Simulation summary

1. Ag3In2(AsO4)3 (space group C2/c): r²SCAN electron effective mass m_n* (density of states) 0.31 m_e, effective density of states in the conduction band at 300 K 4.4e+18 per cm³, energy separation between the two lowest conduction bands 2.60 eV, m_h 12 m_e, effective hole mass for density of states calculations 10 m_e, hole effective density of states (Nv) at 300 K 8e+20 per cm³
2. kalsilite-type KFeSiO4: r2SCAN+U electron effective mass m_n* (density of states) 17 m_e, effective density of states in the conduction band at 300 K 1.8e+21 per cm³, separation between the lowest conduction band and the next one of the same spin 0.00 eV, m_h 9.2 m_e, effective hole mass for density of states calculations 15 m_e, hole effective density of states (Nv) at 300 K 1.4e+21 per cm³
3. As1 Br1 K4 (space group I41/amd): r2SCAN+rVV10 electron effective mass m_n* (density of states) 0.22 m_e, effective density of states in the conduction band at 300 K 2.6e+18 per cm³, energy separation between the two lowest conduction bands 1.12 eV, m_h 3.1 m_e, effective hole mass for density of states calculations 6.3 m_e, hole effective density of states (Nv) at 300 K 4e+20 per cm³
4. MnFeGaO4 (space group Imma): r2SCAN+U electron effective mass m_n* (density of states) 1.7 m_e, effective density of states in the conduction band at 300 K 5.4e+19 per cm³, separation between the lowest conduction band and the next one of the same spin 0.14 eV, separation between E_c↑ and E_c↓ 1.15 eV, m_h 1.3 m_e, effective hole mass for density of states calculations 1.3 m_e
5. Ca1 Cs1 O4 V1 (space group P21/m): r²SCAN electron effective mass m_n* (density of states) 6.7 m_e, effective density of states in the conduction band at 300 K 4.4e+20 per cm³, energy separation between the two lowest conduction bands 0.00 eV, m_h 16 m_e, effective hole mass for density of states calculations 15 m_e, hole effective density of states (Nv) at 300 K 1.4e+21 per cm³
6. GdHAt2 (space group P63/mmc): r2SCAN+rVV10 electron effective mass m_n* (density of states) 31 m_e, effective density of states in the conduction band at 300 K 4.3e+21 per cm³, separation between the lowest conduction band and the next one of the same spin 0.00 eV, m_h 1.0 m_e, effective hole mass for density of states calculations 1.8 m_e, hole effective density of states (Nv) at 300 K 6.1e+19 per cm³
7. Br7 Cs2 In1 Sn2 (space group I4/mmm): r2SCAN+rVV10 electron effective mass m_n* (density of states) 0.84 m_e, effective density of states in the conduction band at 300 K 1.9e+19 per cm³, energy separation between the two lowest conduction bands 0.00 eV, m_h 0.18 m_e, effective hole mass for density of states calculations 0.48 m_e, hole effective density of states (Nv) at 300 K 8.5e+18 per cm³
8. La2 O5 S2 Zr2 (space group I4/mmm): r²SCAN electron effective mass m_n* (density of states) 1.2 m_e, effective density of states in the conduction band at 300 K 3.4e+19 per cm³, energy separation between the two lowest conduction bands 0.25 eV, m_h 0.79 m_e, effective hole mass for density of states calculations 2.8 m_e, hole effective density of states (Nv) at 300 K 1.2e+20 per cm³